Calculations on gaseous HF (name: hydrogen fluoride) with binary-encounter-Bethe (BEB) theory on Hartree-Fock orbitals with an ωB97M-V threshold (remark: not checked against measurements) yield a total electron-impact ionization cross section Q_ion(500 eV) of 1.04 Å² and a total electron-impact ionization cross section Q_ion(1000 eV) of 0.664 Å².